Simulation summary

gaseous CuF(hfac) (name: fluoro(hexafluoroacetylacetonato)copper) was studied in B2GP-PLYP-D3(BJ)//ωB97X-D3(BJ) (remark: not checked against measurements; the double hybrid and the other functionals disagree), where its vertical electron affinity equals 3.21 eV and its anion vertical detachment energy equals 4.65 eV.
The band of the Si-O stretch of OH bonded to Si (mixed with the motion of the slab's own bonds; 2 modes per cell) at the reacting site after the step O-H* + BCl3 → O-BCl2* + HCl on α-cristobalite SiO2(101) with 4.9 single silanols per nm² (1.6 nm² cell) was studied in r2SCAN+rVV10 (remark: the product may have lower forms), where its mean length of the stretching bonds equals 1.621 Å, its Cartesian force constant between the bond's two atoms (along the bond) equals 27.5 eV/Å² and its share of the named motion in the band equals 71 %.
Si3H8(ads) → SiH3SiH2SiH2(ads) + H(ads) on Si-terminated IrSi(011), axes b < a < c, at an F precoverage of 5.1 nm⁻² (1.57 nm² cell) was studied in harmonic transition-state theory on RPBE//rev-vdW-DF2 (remark: an adsorbed state may be short-lived; it may split as it lands; the reactant is unbound in this method, so this means little), where its log10 of the forward rate constant in s⁻¹ (200 °C) equals 10.7, its log10 of the forward rate constant in s⁻¹ (300 °C) equals 11.1 and its log10 of the forward rate constant in s⁻¹ (400 °C) equals 11.3.
Within DFT (r2SCAN), one excess Mg atom in divanadium nitride (V2N) (space group #162) (having taken the site of one V, which it pushed off) is found to have a Bader charge of Mg of 1.64 e, a magnetic moment of Mg of 0 μB, a relaxation volume of 16.3 Å³ and a shortest Mg-N distance of 2.06 Å.
Within PBEsol on HSE06 geometries, C on O's site next to Mg on Hf's site in HfZrO4 (space group Pc) (polar orthorhombic phase, Hf and Zr in alternate (001) planes, charge -1, spin 1/2, on the O site with 2 Hf and 1 Zr at a mean 2.11 Å, about C1 symmetry, nucleus: O with 2 Hf at 2.06 to 2.38 Å and 2 Zr at 2.14 to 2.18 Å, 2.51 Å from the atom with the most spin) is found to have an isotropic ¹⁷O hyperfine coupling a of -22.5 MHz, an axial ¹⁷O hyperfine coupling b (A∥ = a + 2b) of -5.23 MHz, a quadrupole coupling eQVzz/h of ¹⁷O of -1.25 MHz and a net spin on the atom (in its Voronoi cell) of 0.041 electrons.
Within hybrid DFT (HSE06), C on O's site with added H near the interface of amorphous HfO2 on amorphous In3GaZn2O8 (0.5 Å into the amorphous In3GaZn2O8 from interface 1) (remark: one site in one model; the defect moves or rebonds away from this site; the passivant doesn't stay bonded at the defect; not checked against measurements) is found to have a passivation reaction energy (negative if exothermic) exchanging atoms with H2 molecules (Fermi level at mid-gap of amorphous In3GaZn2O8) of -1.16 eV.
Mo on Zn's site in MgZn3Se4 (space group P-43m) (an ordered alloy) was studied in hybrid DFT (HSE06), where its zero phonon line (hole capture at charge 0) equals 1.60 eV, its relaxation energy (hole capture at charge 0) equals 0.38 eV, its mean phonon energy (hole capture at charge 0) equals 25 meV, its lower bound on the Huang Rhys factor (hole capture at charge 0) equals 15.2, its classical barrier to nonradiative capture (hole capture at charge 0) equals 0.97 eV and its emission peak if radiative (hole capture at charge 0) equals 1.22 eV.
Within r2SCAN+rVV10, a 4-atom iron nucleus on the surface of monolayer WS2 (lowest form found, unreacted with the surface) (remark: this method missed its lab check; rests on an intact structure that is metastable against reacting with the surface) is found to have an energy to detach one atom as an isolated adatom of 1.79 eV and an energy to split into adsorbed clusters of 2 and 2 atoms of 2.64 eV.
Within r2SCAN on r2SCAN+rVV10 geometries, the reaction Sr-O + NH3 → Sr-NH2 + H-O of one molecule with one Sr-O bond in amorphous SrTiO3 (at one 2.5 Å bond picked as typical, with the attacked Sr bonded to 8 O, and the leaving O to 1 Ti and 3 Sr at angles of 94°, 106° and 114° to the bond) (remark: barely checked against measurements; a learned potential made the glass; other bonds change too; probably about 0.2 eV too low, to judge by coupled cluster on molecules; the search is unsure in glasses with a metal) is found to have a transition-state energy (relative to the free gas and the empty glass) of 1.82 eV and an activation barrier (from the molecule's lowest state beside the bond) of 0.78 eV.
Within HISS, an Al vacancy defect adjacent to a N vacancy defect in wurtzite aluminum nitride (space group #186) (net spin 1 μB at charge +1 and 0 μB at charge 0, in a metastable form at charge 0) (remark: such values missed their lab check) is found to have a relaxation energy (charge +1, from the geometry of charge 0) of 0.88 eV, a Huang Rhys factor (charge +1, from the geometry of charge 0) of 13, an effective phonon energy (charge +1, along the +1/0 configuration coordinate) of 60 meV, a relaxation energy (charge 0, from the geometry of charge +1) of 0.92 eV, a Huang Rhys factor (charge 0, from the geometry of charge +1) of 13 and an effective phonon energy (charge 0, along the +1/0 configuration coordinate) of 64 meV.
Within HSE06 on r2SCAN+rVV10 geometries, germanium and titanium co-doped Hf0.5Zr0.5O2, antipolar orthorhombic phase (Pbca), at 6.25% and 6.25% of cation sites, respectively (stress-free, one quasi-random Hf14Zr14Ge2Ti2O64 cell) (remark: not checked against measurements) is found to have a computed band gap (counting any defect levels) of 4.5 eV.
layered hexagonal (held flat) GaN with Be on 4.17% of the cation sites and Ge on 4.17% of the cation sites (stress-free, one quasi-random Ga44Be2Ge2N48 cell) was studied in r2SCAN+rVV10 (remark: not checked against measurements), where its lattice constant a equals 3.275 Å and its lattice constant c equals 4.734 Å.
Within DFT (PBEsol), polar o-Hf0.75Zr0.25O2 with 3.12% of the cations replaced by Ca and 1.56% of the O sites left vacant as compensation (stress-free, one quasi-random Hf23Zr8CaO63 cell, uniform polarization reversal with the polar and spacer layers swapping roles) (remark: not checked against measurements; another path to the same state is lower) is found to have a switching barrier of 99.0 meV per formula unit.
Bi/Cu(111) (single adatom, B step, triangular microfacet) was studied in DFT (PBEsol) (remark: the same calculation in r2SCAN+rVV10 missed its lab check on metal adatoms), where its adsorption energy at the step's foot, from the free atom (negative if bound) equals -4.051 eV.
the product complex for the gas-phase ligand-exchange reaction NbH3Cl2 + SiH4 → NbH4Cl + SiH3Cl (singlet) was studied in ωB97X-D3(BJ), where its entropy at 298 K and 1 bar relative to the separated reactants equals -138.0 J/(mol K), its Nb-Si distance (additional bond between the two reactants) equals 2.65 Å, its Nb-Si Mayer bond order (additional bond between the two reactants) equals 0.56, its Nb-H distance (additional bond between the two reactants) equals 1.86 Å, its Nb-H Mayer bond order (additional bond between the two reactants) equals 0.43 and its H-Si distance (additional bond between the two reactants) equals 1.84 Å.
Within PBE0-D3(BJ)//ωB97X-D3(BJ), the gas-phase reaction Hf(MeCp)2(CH3)2 + Si(OH)(CH3)(OSiH3)2 → Hf(OSi(CH3)(OSiH3)2)(MeCp)2(CH3) + CH4 (second reactant: a molecular model of a silanol beside a methyl; surface modeled: a low-k organosilicate) (remark: not checked against measurements) is found to have a reaction enthalpy at 298 K of -208.7 kJ/mol.
Mo3Si (space group Pm-3n) (Cr3Si-type structure, in tension along [110], other stresses relaxed) was studied in DFT (r2SCAN) (remark: not checked against measurements; approximate; only a few wavevectors were tested), where its true stress at the first instability (by a soft phonon) equals 30.9 GPa and its engineering tensile strain at the first instability equals 19.0 %.
An In atom (bonded to 5 O; 3.37 Å from the defect) at an O vacancy (charge 0; the missing O was bonded to 2 Ga and 1 Zn; nearest metals Ga at 1.3 Å, Zn at 1.9 Å, Ga at 2.7 Å, Zn at 2.8 Å and In at 3.4 Å) in In-Ga-Zn oxide (amorphous, 2:1:2 metal atomic ratio) was studied in DFT (r2SCAN) (remark: not checked against measurements; a learned potential made the glass; includes a lasting rearrangement of the glass; with the core hole its sign may differ), where its initial-state In 1s binding-energy shift (relative to its element's mean in the defect-free film) equals 0.06 eV and its initial-state In 1s binding-energy shift (relative to the same atom without the defect) equals -0.18 eV.
Within r2SCAN+rVV10, one triplet O2 molecule in a-ZrSiO4 (at one cell's bottleneck, in a ring of 3 Zr, 2 Si and 5 O atoms, centred 1.95 Å from the nearest atom of the undisturbed glass, closest contact O to O 2.35 Å) (remark: a learned potential made the glass; bonds of the glass change; the search can miss sites where the gas takes an electron or reacts) is found to have a length of the hop over the barrier of 4.3 Å, a largest net move of an atom of the glass in the hop over the barrier of 0.5 Å, a barrier of that single hop from its shallower side (at coarser settings) of 0.56 eV and a barrier of that single hop from its deeper side (at coarser settings) of 1.52 eV.
Mg on the Si site adjacent to a Si-on-C antisite in 4H-silicon carbide (on the quasi-cubic site of C and the quasi-cubic site of Si, net spin 1 μB at charge +1 and 0 μB at charge 0, in a metastable form at charge +1) was studied in DD-r2SCAN (remark: one charge is never the lowest (negative U); such barriers missed their lab check, and real ones can be far lower), where its classical capture barrier from the configuration-coordinate curves (hole capture at charge 0) equals 0.16 eV and its Marcus capture barrier (hole capture at charge 0) equals 0.13 eV.
Within HSE06 on r2SCAN geometries, a Zn atom (neighbours O at 1.95, 1.95 and 2.03 Å; H at 1.63 Å; nearest metal Zn at 2.70 Å; 1.63 Å from the defect) at an O vacancy holding one H (charge +1; as H on metal; the missing O was bonded to 2 In and 2 Zn; nearest metals Zn at 1.9 Å, Zn at 2.0 Å, In at 2.2 Å, In at 2.4 Å and Ga at 3.3 Å) in In-Ga-Zn oxide (amorphous, 5:1:3 metal atomic ratio) (remark: such values missed their lab check; a learned potential made the glass) is found to have a quadrupole coupling C_Q of ⁶⁷Zn of -18.2 MHz and a field-gradient asymmetry η of 0.60.
Within ωB97M-V/C-PCM//B3LYP-D4, the aqueous cleavage of the Si-Si bond of SiF3-SiH(SiH3)2 (a cluster model of silicon) by F⁻ (3 further explicit waters, etchant at 1 mol/L, associative path) (remark: this method missed its lab check) is found to have a Gibbs energy of the first intermediate relative to the separated reactants (adduct, 25 °C) of -28.5 kJ/mol, a Gibbs energy of the second transition state relative to the separated reactants (Si-O forms, 25 °C) of -15.2 kJ/mol, a Gibbs energy of the second intermediate relative to the separated reactants (adduct, 25 °C) of -16.8 kJ/mol, a Gibbs energy of the third transition state relative to the separated reactants (Si-Si breaks, 25 °C) of 21.3 kJ/mol, a Gibbs energy of the third intermediate relative to the separated reactants (with the bond broken and a new group on the center, 25 °C) of 3.8 kJ/mol and a Gibbs energy of the product complex relative to the separated reactants (25 °C) of -128.5 kJ/mol.
Within DFT (r2SCAN), a Zn atom (bonded to 4 O; 3.41 Å from the defect) at interstitial H (charge +1; as a hydroxyl; nearest metals Ga at 2.5 Å, Zn at 2.5 Å, Zn at 2.8 Å, Ga at 3.0 Å and Zn at 3.3 Å) in amorphous GaZnO_x (Ga/Zn = 1/2) (remark: such values missed their lab check; a learned potential made the glass; includes a lasting rearrangement of the glass) is found to have a quadrupole coupling C_Q of ⁶⁷Zn of 40.2 MHz and a field-gradient asymmetry η of 0.19.
Gd on the Ge site in Ge4SeS3 (space group #2) (an ordered alloy, on the 2i site with 3 S neighbours at a mean 2.44 Å, with chemical potentials relative to the elements of 0 eV for Gd and 0 eV for Ge) was studied in r2SCAN+rVV10 with HSE06 band edges (remark: not converged with the cell's size; the guest's 4f shell is frozen; not checked against measurements), where its formation energy with Fermi level at valence band top (charge +1) equals -4.81 eV and its formation energy with Fermi level in mid gap equals -4.00 eV.